- rutile SnO2 (space group P42/mnm), vacancy of Sn, charge -1, spin 1/2, about C1 symmetry, nucleus: O with 3 Sn at 2.05 to 2.09 Å, 2.57 Å from the atom with the most spin: PBEsol on HSE06 geometries (remark: the state is in doubt) ¹⁷O isotropic hyperfine coupling constant -10.3 MHz, ¹⁷O axial hyperfine parameter b with A∥ = a + 2b -8.39 MHz, nuclear quadrupole coupling constant of ¹⁷O 6.21 MHz, Voronoi atomic spin population ρ 0.049 electrons
- m-ZrO2, Zr self-interstitial (Zr_i), charge +1, spin 1/2, about C1 symmetry, nucleus: O with 5 Zr at 2.16 to 2.44 Å and 1 O at 2.45 Å, 2.44 Å from the atom with the most spin: DD-PBE0 on HSE06 geometries ¹⁷O isotropic hyperfine coupling constant -10.2 MHz, ¹⁷O axial hyperfine parameter b with A∥ = a + 2b -0.87 MHz, nuclear quadrupole coupling constant of ¹⁷O -2.25 MHz, Voronoi atomic spin population ρ 0.009 electrons
- corundum (Al2O3), Al vacancy (V_Al), charge +3, spin 2, about C1 symmetry, nucleus: O with 4 Al at 1.88 to 2.03 Å, 2.47 Å from the atom with the most spin: PBEsol on HSE06 geometries (remark: a lower, rearranged state exists; the state is in doubt; the ground state is unsure) ¹⁷O isotropic hyperfine coupling constant -3.60 MHz, ¹⁷O axial hyperfine parameter b with A∥ = a + 2b -7.42 MHz, nuclear quadrupole coupling constant of ¹⁷O -1.45 MHz, Voronoi atomic spin population ρ 0.183 electrons
- wurtzite ZnO (space group P6_3mc, hexagonal), Ni atom occupying a Zn lattice site (Ni_Zn), charge +1, spin 3/2, about C3v symmetry, nucleus: O with 4 Zn at 1.95 to 1.98 Å, 4.96 Å from the atom with the most spin, mean of 6 alike: PBEsol on HSE06 geometries ¹⁷O isotropic hyperfine coupling constant -0.52 MHz, ¹⁷O axial hyperfine parameter b with A∥ = a + 2b -0.59 MHz, nuclear quadrupole coupling constant of ¹⁷O -0.49 MHz, Voronoi atomic spin population ρ 0.009 electrons
- α-quartz SiO2 (space group P3_221, trigonal), P atom occupying an O lattice site (P_O), charge 0, spin 1/2, about C1 symmetry, nucleus: O with 2 Si at 1.61 Å, 3.13 Å from the atom with the most spin: r²SCAN on HSE06 geometries (remark: in a test radical the isotropic part was over 25% off the all-electron value) ¹⁷O isotropic hyperfine coupling constant -5.01 MHz, ¹⁷O axial hyperfine parameter b with A∥ = a + 2b -4.09 MHz
- rutile TiO2 (space group P4_2/mnm, tetragonal), Ti vacancy (V_Ti), charge -1, spin 1/2, about C1 symmetry, nucleus: O with 3 Ti at 1.95 to 1.97 Å, 3.45 Å from the atom with the most spin: PBEsol on HSE06 geometries (remark: this charge is never the stable one; the state is in doubt) ¹⁷O isotropic hyperfine coupling constant -5.80 MHz, ¹⁷O axial hyperfine parameter b with A∥ = a + 2b -4.72 MHz, nuclear quadrupole coupling constant of ¹⁷O 1.26 MHz, Voronoi atomic spin population ρ 0.029 electrons
- InGaZnO4 (space group P2/m, monoclinic), Zn–Al defect pair (Zn_Ga–Al_Ga), Ga and Zn ordered in rows, charge 0, spin 1/2, about Cs symmetry, nucleus: O with 1 Al at 1.84 Å and 2 Zn at 2.09 to 2.10 Å, with the most spin: r²SCAN on HSE06 geometries (remark: in a test radical the isotropic part was over 25% off the all-electron value) ¹⁷O isotropic hyperfine coupling constant -78.6 MHz, ¹⁷O axial hyperfine parameter b with A∥ = a + 2b -92.2 MHz
- β-Ga2O3 (space group C2/m), C on O's site next to F on O's site, charge 0, spin 1/2, on the O site with 3 Ga at a mean 1.91 Å and the O site with 3 Ga at a mean 1.87 Å, about C1 symmetry, nucleus: O with 3 Ga at 1.87 to 1.93 Å, 3.04 Å from the atom with the most spin: DFT-HSE06 (remark: this charge is never the stable one) ¹⁷O isotropic hyperfine coupling constant -6.05 MHz, ¹⁷O axial hyperfine parameter b with A∥ = a + 2b -2.25 MHz, nuclear quadrupole coupling constant of ¹⁷O 5.00 MHz, electric field gradient asymmetry parameter 0.19, Voronoi atomic spin population ρ 0.012 electrons, Ns↑ − Ns↓ in the atom's PAW sphere 0.001 electrons
- monoclinic HfO2, Ru atom occupying a Hf lattice site (Ru_Hf), charge -3, spin 1/2, about C1 symmetry, nucleus: O with 3 Hf at 2.02 to 2.12 Å, 2.99 Å from the atom with the most spin: DD-PBE0 on HSE06 geometries (remark: this charge is never the stable one) ¹⁷O isotropic hyperfine coupling constant -11.5 MHz, ¹⁷O axial hyperfine parameter b with A∥ = a + 2b -3.28 MHz, nuclear quadrupole coupling constant of ¹⁷O 1.08 MHz, Voronoi atomic spin population ρ 0.026 electrons
- ordered Hf0.5Zr0.5O2 (space group Pc, monoclinic), vacancy–vacancy defect pair (V_Zr–V_O), polar orthorhombic phase, Hf and Zr in alternate (001) planes, charge -1, spin 1/2, on the O site with 1 Hf and 2 Zr at a mean 2.11 Å, about C1 symmetry, nucleus: O with 2 Hf at 2.10 to 2.11 Å and 1 Zr at 2.11 Å, 2.7 Å from the atom with the most spin: PBEsol on HSE06 geometries (remark: this charge is never the stable one) ¹⁷O isotropic hyperfine coupling constant -5.05 MHz, ¹⁷O axial hyperfine parameter b with A∥ = a + 2b -5.31 MHz, nuclear quadrupole coupling constant of ¹⁷O 1.13 MHz, Voronoi atomic spin population ρ 0.032 electrons
- bixbyite In2O3 (space group Ia-3), F on O's site next to interstitial F, charge +1, spin 1/2, about C1 symmetry, nucleus: O with 4 In at 2.09 to 2.45 Å and 1 F at 2.39 Å, with the most spin: PBEsol on HSE06 geometries ¹⁷O isotropic hyperfine coupling constant -15.1 MHz, ¹⁷O axial hyperfine parameter b with A∥ = a + 2b -54.7 MHz, nuclear quadrupole coupling constant of ¹⁷O -5.41 MHz, Voronoi atomic spin population ρ 0.352 electrons
- Si2N2O (space group Cmc21), F on O's site next to a vacancy of N, charge -1, spin 1/2, about C1 symmetry, nucleus: O with 2 Si at 1.63 to 1.64 Å, 4.39 Å from the atom with the most spin: PBEsol on HSE06 geometries ¹⁷O isotropic hyperfine coupling constant -22.2 MHz, ¹⁷O axial hyperfine parameter b with A∥ = a + 2b -1.15 MHz, nuclear quadrupole coupling constant of ¹⁷O -5.34 MHz, Voronoi atomic spin population ρ 0.010 electrons